Simulation summary

hydroxylated (101) surface of α-cristobalite SiO2, 4.9 OH nm⁻², all single silanols, reaction O-Mn(C5H5)* + NH3 → O-Mn(NH2)* + CpH (co-reactant's ligand exchange; following O-H* + MnCp2 → O-Mn(C5H5)* + CpH; the grafted Mn is bonded to one O and one OH of the surface), 1.63 nm² cell by transition-state theory on rev-vdW-DF2//r2SCAN+rVV10 (remark: r2SCAN+rVV10 missed its lab check on barriers; the products lie above the transition state; the reference surface isn't in its lowest form) => log10 of the rate constant of crossing the barrier in s⁻¹ (from the adsorbed state, 400 °C) 4.2